{"formula": "Al1 N2 Ti1", "sg": "#141", "case": "Ga diffusing by the vacancy mechanism, alloy with ordered site occupancy, diffusing atom at a N lattice site, forming a pair with a missing N atom", "xc": "DFT (r2SCAN)", "remark": "not checked against measurements", "Eb(solute–vacancy), with Eb > 0 for attraction [eV]": 1.11}
{"formula": "zirconium nitride", "sg": "#225", "case": "uniaxial tension along [111] superimposed on a constant hydrostatic pressure of 8 GPa, other stress components relaxed, stress and strain relative to the hydrostatic state", "xc": "DFT (r2SCAN)", "transverse strain ε_[1-10] under an applied tensile strain of 1% [%]": -0.3, "transverse strain ε_[1-10] under an applied tensile strain of 2.5% [%]": -0.7, "transverse strain ε_[1-10] under an applied tensile strain of 5% [%]": -1.4, "transverse strain ε_[1-10] under an applied tensile strain of 7.5% [%]": -2.1, "transverse strain ε_[1-10] under an applied tensile strain of 10% [%]": -2.6, "transverse strain ε_[1-10] under an applied tensile strain of 12.5% [%]": -3.1}
{"formula": "Ru(0001) with no preadsorbed species", "case": "band of the antisymmetric C-H stretch of CH2 bonded to C and three Ru (one mode per cell) at the reacting site before the step ZnEt* → Zn* + Et* (earlier: ZnEt2 dissociates at its bond to Et), 1.0 nm² per periodic cell", "xc": "r2SCAN+rVV10", "remark": "such values missed their lab check in r2SCAN+rVV10", "harmonic frequency [cm^-1]": 2398, "ω_harm (D in place of H) [cm^-1]": 1769}
{"formula": "vacant O site near the interface of SiO2 on both polar faces of GaN", "case": "1.1 Å into the amorphous SiO2 from interface 2, the N face, (000-1), of GaN against SiO2, total charge 0, reaction: Si-Si + H2 → Si-H + H-Si", "xc": "hybrid DFT (HSE06)", "remark": "one path at one site in one model; not checked against measurements", "forward reaction barrier [eV]": 2.53, "activation energy for the reverse reaction, Ea,r [eV]": 1.86, "EFS − EIS [eV]": 0.66}